DFT results

crystal	theory	remark	result
C₆H₆ on Si/Ti-terminated Ti₅Si₃(0001)	rev-vdW-DF2	the program warned about an electronic state	change in zero-point energy upon adsorption -0.06 eV; change in work function due to adsorption of one adsorbate per 1.44 nm² -0.39 eV; top harmonic vibrational frequency of the adsorbed species 3086 1/cm
Mo(CO)6 adsorbed on Si-terminated Mo5Si3(110)	rev-vdW-DF2	-	change in zero-point energy upon adsorption 0.02 eV; net Bader charge of the adsorbate -0.07 e; change in work function due to adsorption of one adsorbate per 1.68 nm² -0.01 eV; top harmonic vibrational frequency of the adsorbed species 2098 1/cm
CH₃CHCHC(CH₃)O(ads) on Ni₂Al₃(101̄1) with Al termination	rev-vdW-DF2	-	change in zero-point energy upon adsorption 0.02 eV; net Bader charge of the adsorbate -1.59 e; change in work function due to adsorption of one adsorbate per 1.21 nm² -0.19 eV; top harmonic vibrational frequency of the adsorbed species 3029 1/cm
AlBr₂Cl* on Al-terminated D0₂₃ (tI16) ZrAl₃(110)	rev-vdW-DF2	-	change in zero-point energy upon adsorption 0 eV; net Bader charge of the adsorbate -1.27 e; change in work function due to adsorption of one adsorbate per 1.47 nm² 0.36 eV; top harmonic vibrational frequency of the adsorbed species 322 1/cm
ScCp3 adsorbed on Sc/Si-terminated ScSi(010) (axes c < a < b)	rev-vdW-DF2	an adsorbate's ring lies on the surface, and has nearly left its metal	change in zero-point energy upon adsorption -0.08 eV; net Bader charge of the adsorbate -1.03 e
AlCpCl2 adsorbed on Al/Cu-terminated η2-CuAl(001) (axes b < c < a)	rev-vdW-DF2	-	change in zero-point energy upon adsorption -0.03 eV; net Bader charge of the adsorbate -0.44 e; change in work function due to adsorption of one adsorbate per 1.23 nm² -0.12 eV; top harmonic vibrational frequency of the adsorbed species 3134 1/cm
cyclo[CH2CH2CH2CHCH] adsorbed on Rh(100)	rev-vdW-DF2	-	change in zero-point energy upon adsorption -0.06 eV; net Bader charge of the adsorbate -0.15 e; change in work function due to adsorption of one adsorbate per 1.16 nm² -0.70 eV; top harmonic vibrational frequency of the adsorbed species 3003 1/cm
CH3N(CH3)CHCH2 adsorbed on Al-terminated NiAl(100)	rev-vdW-DF2	-	change in zero-point energy upon adsorption 0.03 eV; net Bader charge of the adsorbate -1.53 e; change in work function due to adsorption of one adsorbate per 1.0 nm² -0.75 eV; top harmonic vibrational frequency of the adsorbed species 3010 1/cm
CpH adsorbed on Al/Cu-terminated θ-CuAl2(101)	rev-vdW-DF2	-	change in zero-point energy upon adsorption 0.02 eV; net Bader charge of the adsorbate -1.21 e; change in work function due to adsorption of one adsorbate per 1.41 nm² -0.42 eV; top harmonic vibrational frequency of the adsorbed species 3095 1/cm
CH₃C(CH₂)NH₂(ads) on Pt(111)	rev-vdW-DF2	-	change in zero-point energy upon adsorption 0.08 eV; net Bader charge of the adsorbate 0.19 e; change in work function due to adsorption of one adsorbate per 1.29 nm² -1.12 eV; top harmonic vibrational frequency of the adsorbed species 3378 1/cm
ZrF₃ adsorbed at the Si-terminated ZrSi₂(021) surface, indexed with c < a < b	rev-vdW-DF2	-	change in zero-point energy upon adsorption 0.04 eV; net Bader charge of the adsorbate -0.01 e; change in work function due to adsorption of one adsorbate per 0.92 nm² 0.19 eV; top harmonic vibrational frequency of the adsorbed species 636 1/cm